DFT results

Task: estimate the r2SCAN result for substitutional Re on the Ni site in amorphous Ni60Nb40 (averaged over sites) (remark: this method missed its lab check; a learned potential made the glass; only 2 sites gave a value; sites were chosen for an easy hop of the host's atom).
Answer: activation energy of the vacancy hop relative to Ni's own (barrier difference less binding) -0.12 eV

Q: What does RPBE on r2SCAN geometries give for substitutional Ti on the Ni site in amorphous Ni55W45 (averaged over sites) (remark: the same calculation in r2SCAN missed its lab check; a learned potential made the glass; only 1 site gave a value; sites were chosen for an easy hop of the host's atom)?
A: The activation energy of the vacancy hop relative to Ni's own (barrier difference less binding) is -0.73 eV.